Computed values

At the TASK level, a near-interface N dangling bond with mixed back bonds (two Si, one Ga) for Si3N4 on polar-oriented GaN (interface 1, GaN (0001) (Ga face)/amorphous Si3N4, d = 1.3 Å into the Si3N4) (remark: one site in one model; shallow levels aren't counted; the carrier is trapped on other atoms nearby) shows a most stable defect charge state with the Fermi energy at the valence-band maximum of GaN of 1 e and a stable charge state for the Fermi level at the GaN conduction band minimum of -1 e.